Formula; Symmetry; Case; Method; Remark; Surface energy [J/m²]
Pd4Y3(4-3-11) surface; R-3, no. 148; -; r2SCAN; -; 1.24
NbCaO3(010) surface; Pnma, no. 62; -; r2SCAN; -; 1.34
BaAg2SnS4; I222; (001) surface; r2SCAN+rVV10; -; 0.46
tetragonal lithium yttrium tetrafluoride(213) surface; -; -; r2SCAN; -; 0.68
Au4Pd3Y2(001) surface; Cmcm, no. 63; -; r2SCAN; -; 1.17
IrNiMg(211) surface; Imma, no. 74; -; r2SCAN+rVV10; -; 2.17
SnBe2SiAs4(213) surface; I-4, no. 82; -; r2SCAN+rVV10; may be polar; 1.14
KSr2Si4O10F; P-1; (100) surface; r2SCAN; may be polar; 1.07